crystal & system & functional & remark & lg r at 25 °C (reaction frequency r per bond in s⁻¹, gas uptake equilibrated at 1 bar) \\
\hline
amorphous La2Si2O7 & reaction Si-O + HF → Si-F + H-O of one molecule with one Si-O bond, at one 1.61 Å bond picked as typical, with the attacked Si bonded to 4 O, and the leaving O to 1 Si and 3 La at angles of 94°, 96° and 145° to the bond & transition-state theory on r2SCAN+rVV10 & not checked against measurements; a learned potential made the glass; other bonds change too; may be several orders of magnitude too high; the search is unsure in glasses with a metal; rough, as the saddle's unstable mode wasn't resolved; the attacked bond doesn't fully break; no tunnelling or back reaction & -8.3 \\